Simulation summary

| crystal | symmetry | system | functional | ρ(300 K) [μΩ cm] |
|---|---|---|---|---|
| NiAs-type SnCu | - | - | PBEsol | 5 |
| Zr3BC3 | P4/mmm | - | r2SCAN | 26 |
| TiAuAl | Immm | - | r2SCAN | 45 |
| RuCuAl4 | R-3m | - | PBEsol | 16 |
| W7Cu | C2/m | in the W7Ag lattice | r2SCAN | 17 |
| tetragonal GeAs | - | - | PBEsol | 9 |
| WNiB | Cmcm | - | r2SCAN | 16 |
| Ag4Al | C2/m | on the lattice of Ag4In | r2SCAN | 8 |
| Ti2Ga | Immm | - | PBEsol | 26 |
| PtAg2 | I4/mmm | - | r2SCAN | 3 |
| VMo3 | Immm | - | PBEsol | 5 |
| PdNiGe | P4/nmm | +0.5% [001] uniaxial strain | PBEsol | 12 |